First-principles data

r2SCAN on HSE06 geometries predicts that interstitial N in BN (F-43m) (charge +1, spin 1, about D2d symmetry, nucleus: B with 4 N at 1.53 to 1.58 Å, 2.51 Å from the atom with the most spin, mean of 4 alike) has an e²qQ/h for ¹¹B of -0.45 MHz and a net unpaired spin inside the atomic Voronoi polyhedron of -0.001 electrons. r2SCAN on HSE06 geometries predicts that the Au-B pair (Au$_\text{Si}$–B$_\text{Si}$) in Si (charge +1, spin 1/2, about C3v symmetry, nucleus: B with 3 Si at 2.06 Å and 1 Au at 2.23 Å, part of the defect and with the most spin) (remark: sensitive to the k-mesh) has an e²qQ/h for ¹¹B of 0.64 MHz and a net unpaired spin inside the atomic Voronoi polyhedron of 0.265 electrons. r2SCAN on HSE06 geometries gives an interstitial B atom in 4H-CSi (No. 186) (4H polytype, charge +2, spin 1/2, about C3v symmetry, nucleus: B with 3 C at 1.66 to 1.67 Å and 3 Si at 2.15 Å, part of the defect and with the most spin) an e²qQ/h for ¹¹B of -0.46 MHz and a net unpaired spin inside the atomic Voronoi polyhedron of 0.442 electrons.